DFT results

MgCdHg2Se4 in I-42m, no. 121, [100] axis strained uniaxially by +1.6% by DFT (LDA) -> elastic strain energy 0.432 meV per atom, stress along the uniaxial loading direction (positive for tension) 0.333 GPa